{"formula": "the gas-phase ion-pair formation e⁻ + WO2(NEtMe)2 → WO2(NEtMe)⁻ + NEtMe⁺ (rearranged) + e⁻", "xc": "PBE0-D3(BJ)//ωB97X-D3(BJ)", "remark": "not checked against measurements", "thermochemical reaction threshold ΔE(0 K) [eV]": 7.43}
{"formula": "α-aluminum(III) oxide", "case": "substitutional boron on the oxygen site", "xc": "r²SCAN with HSE06 band edges", "most positive stable charge state [e]": 5, "lower end of the stable charge-state range [e]": -3}
{"formula": "the CsCl-type NiAl(110) / Si-terminated fluorite CoSi2(111) junction", "case": "listed from the bottom up, strained by up to 2.8%, each crystal's close-packed rows turned from the last one's by 9°", "xc": "RPBE", "remark": "the same calculation in r2SCAN missed its lab check; an idealized interface", "work of adhesion (WoA) at the bottom NiAl/top CoSi2 interface [J/m²]": 2.00}
{"formula": "elementary step Al(CH3)2Br* + * → Al(CH3)2* + Br* on W(110)", "xc": "RPBE//rev-vdW-DF2", "remark": "no saddle was found on the path; a reactant or product has no intact minimum", "E_max(proposed path) − E(gas-phase reactant) [eV]": -1.27}
{"formula": "In-Ga-Zn oxide (amorphous, 2:1:1 metal atomic ratio)", "case": "O atom (bonded to 3 In; 3.87 Å from the defect) at interstitial H (charge -1; as H on metal; nearest metals Ga at 1.6 Å, Zn at 2.4 Å, In at 2.7 Å, In at 3.3 Å and In at 3.3 Å)", "xc": "DFT (r2SCAN)", "remark": "such values missed their lab check; a learned potential made the glass; usually not the lowest form at this charge", "¹⁷O quadrupolar coupling constant C_Q [MHz]": 5.70, "electric field gradient asymmetry parameter": 0.10}
{"formula": "gaseous Co(CO)(NO)(PH3)⁺", "case": "doublet, cation of: carbonyl(nitrosyl)(phosphine)cobalt", "xc": "ωB97X-D3(BJ)", "Hirshfeld spin population on the nitrosyl ligand": -0.81, "Hirshfeld spin population summed over the atoms of the phosphine ligand": 0.03}
{"formula": "reaction CH4* → CH3* + H* on Al-terminated RuAl(100) precovered with 5.6 CH3 per nm²", "case": "periodic surface cell of 1.07 square nanometres", "xc": "rev-vdW-DF2", "remark": "not checked against measurements; the layer rearranges into a higher form than its reference, and a lower one may exist", "surface reaction energy ΔE, each adsorbate in its own cell [eV]": 0.41}
{"formula": "the bcc Mo(110) / 7 atomic planes of N-terminated rock-salt TiN(111) / fcc Cu(111) junction", "case": "listed from the bottom up, matched at 10:9:12 surface cells, strained by up to 1.9%, each crystal's close-packed rows turned from the last one's by 0° then 29°", "xc": "DFT (r2SCAN)", "remark": "an idealized interface", "d between underlying molybdenum and TiN [Å]": 1.26, "minimum Mo-N distance at the interface between the lower Mo and the TiN [Å]": 2.08, "minimum Mo-Ti distance at the interface between the lower Mo and the TiN [Å]": 2.97}
{"formula": "amorphous In-Zn oxide (In:Zn = 2:1)", "case": "In atom (bonded to 5 O; 3.84 Å from the defect) at an O vacancy (charge +2; the missing O was bonded to 3 In; nearest metals In at 2.2 Å, In at 2.2 Å, In at 2.8 Å, In at 3.3 Å and In at 3.6 Å)", "xc": "DFT (r2SCAN)", "remark": "such values missed their lab check, which had only other elements; a learned potential made the glass; includes a lasting rearrangement of the glass", "quadrupole coupling constant C_Q of ¹¹⁵In [MHz]": 304, "electric field gradient asymmetry parameter": 0.26}
{"formula": "initially bare wurtzite ZnO(10-10), after adsorbing 0.7 HBr per nm²", "case": "1.34 nm² cell", "xc": "r²SCAN+rVV10", "E_HOMO of the slab (vs. vacuum level) [eV]": -6.04, "LUMO energy of the slab with respect to the vacuum level [eV]": -4.75}
{"formula": "ScCu2", "sg": "I4/mmm, tetragonal", "case": "at the r2SCAN equilibrium geometry", "xc": "LAK + Boltzmann transport with a constant mean free path", "remark": "not checked against measurements", "orbital magnetoresistance with the field perpendicular to the current (three-axis average, field × mean free path = 100 T nm) [%]": 0.49, "orbital magnetoresistance with the field perpendicular to the current (three-axis average, field × mean free path = 1000 T nm) [%]": 18, "orbital Δρ/ρ (B ∥ I, three-axis average, Bℓ = 100 T nm) [%]": 0.21, "orbital Δρ/ρ (B ∥ I, three-axis average, Bℓ = 1000 T nm) [%]": 10}
{"formula": "O(2×1)/Mo(110) with threefold-hollow adsorption at θ_O = 0.5", "case": "surface Mo atom (bonded to O and 10 Mo, and to C of the adsorbate; 1.0 Å below the adsorbate-free surface's top heavy atom) beside reacted InMe3 (split into CH3In (on Mo) and 2 × CH3 (on Mo)), coverage = 0.89/nm2", "xc": "r²SCAN ΔSCF on r²SCAN+rVV10 geometries", "remark": "its lab check passed, but had no case like this; other products may be lower", "BE(Mo 3d5/2) relative to the Fermi edge with single-line experimental calibration [eV]": 228.15, "Mo 3d5/2 core-level shift with respect to the substrate line [eV]": 0.26, "Mo 3d5/2 XPS shift due to initial-state effects, measured from the substrate's own peak [eV]": 0.32, "final-state (screening) contribution to the Mo 3d5/2 binding energy shift from the substrate line [eV]": -0.06}